First-principles data

With r2SCAN meta-GGA, we obtain for In on the Zn site in Mg5ZnO6 in P-3m1 (substitution level 1/4) a ΔE_sub of 2.6 eV.
With GGA-PBEsol, we obtain for Si on the Al site (13-fold site) in Ti2RuNi2Al5 in P4/mmm (substitution level 1/20) a mean density of states in a window of roughly ±0.4 eV centred on E_F of 0.606 states/eV per atom.
With HSE06 hybrid DFT, we obtain for the (110) face of BaScCuTe3 in P21/m (7.6 Å thick film) a computed direct band gap of 1.791 eV.
Calculations on the (100) face of WGeAs in C2/m (12.0 Å thick film) with BEEF-vdW yield a work function Φ of 5.0 eV.
Calculations on the (010) face of Y3Sc2InN6 in Cmmm (7.1 Å thick film) with HSEsol (remark: doubtful: it includes the strain energy of another functional's geometry) yield a surface energy per unit area of 1.2 J/m^2.
Calculations on the (100) face of FeCo8 in I4/mmm (7.4 Å thick film) with r2SCAN meta-GGA (remark: doubtful: it includes the strain energy of another functional's geometry) yield a surface energy per unit area of 2.8 J/m^2.
Calculations on the (110) surface of CaRhP in I41md (10.2 Å film) with HSE06 hybrid DFT yield a mean density of states in a window of roughly ±0.2 eV centred on E_F of 0.235 states/eV per atom.
With r2SCAN meta-GGA, we obtain for Sn on the Ge site in Sc5Ge2Te2 in Cmce (substitution level 1/8) a cell length a of 14.33 Å, a b lattice parameter of 7.448 Å, a c lattice constant of 7.463 Å, a mean dopant-site bond length (CN = 9) of 2.931 Å and a volume change per atom of 1.098 %.
With HSE06 hybrid DFT, we obtain for F on the O site in niobium monoxide (NbO) in Pm-3m (substitution level 1/12) a ΔE_sub of 2.0 eV.
With HSE06 hybrid DFT, we obtain for the (0001) face of β-germanium(IV) nitride in P63/m (7.7 Å thick film) a computed band gap E_g of 2.2 eV.
With vdW-DF3-opt1, we obtain for Ba on the Sc site in AlB2-type scandium diboride (substitution level 1/8) a mean density of states in a window of roughly ±0.4 eV centred on E_F of 0.371 states/eV per atom.
With r²SCAN+D3(BJ), we obtain for the (010) face of Na3BiO4 in P2/c (13.4 Å thick film) an ionization potential of 5.0 eV.
Calculations on a neutral Pd vacancy defect in Sr3Pd2As3 in P21/m (32-atom simulation cell, with respect to the elemental phases) with PET-OMat-S (machine-learned potential) yield a formation energy E_f of 0.9 eV.
With HSE06 hybrid DFT, we obtain for the (11-20) face of KLiMnCl6 in P312 (9.3 Å thick film) (remark: doubtful: the cell's symmetry or starting geometry may have kept it from a lower structure) a highest spin moment of any atom of 3.240 μB.
With BEEF-vdW, we obtain for Ge on the Ga site (next to 5 Ga) in CePdGa6 in P4/mmm (substitution level 1/24) (remark: doubtful: it includes the strain energy of another functional's geometry) a ΔE_sub of 0.1 eV.
With GGA-PBEsol, we obtain for Sn on the Ga site in Y2GaSi2 in P4/mbm (substitution level 1/6) a ΔE_sub of 0.1 eV.
Calculations on the (110) face of eta-manganese(II) nitride (7.9 Å thick film) with HSEsol (remark: not the ground state) yield a mean density of states in a window of roughly ±0.2 eV centred on E_F of 0.296 states/eV per atom, a degree of spin polarisation around E_F of -0.17 % and a highest spin moment of any atom of 3.985 μB.
Calculations on a neutral Mg-on-In antisite defect (3-fold site) in Mg2La3In4 in C2/m (calculated in a cell of 36 atoms) with HSEsol yield a mean density of states in a window of roughly ±0.4 eV centred on E_F of 0.506 states/eV per atom.
With r2SCAN meta-GGA, we obtain for a neutral Ni vacancy in MgNiIn5 in P4/mmm (28-atom cell, from the pure elements) a formation energy E_f of 0.4 eV.
With GGA-PBEsol, we obtain for CsK3Hf4Te8 in R3m a mean density of states in a window of roughly ±0.4 eV centred on E_F of 0.444 states/eV per atom and a ΔH_mix relative to KHfTe2 (R3m) and CsHfTe2 (R3m) of 7.346 meV atom⁻¹.
With HISS, we obtain for the (100) face of NaCuZrTe3 in Pnma (14.7 Å thick film) a computed direct band gap of 0.757 eV.
Calculations on the (11-20) face of KBiSe2 in R3m (6.3 Å thick film) with r2SCAN meta-GGA yield a surface energy per unit area of 0.5 J/m^2.
With GGA-PBEsol, we obtain for the (100) face of ordered Mg0.5Zn0.5O in P4/nmm (7.5 Å thick film) an ionization potential of 4.5 eV.
With HSE06 hybrid DFT, we obtain for SrNiGe3 in I4mm (remark: doubtful: it includes the strain energy of another functional's geometry) a formation energy from the elements of -0.5 eV/atom.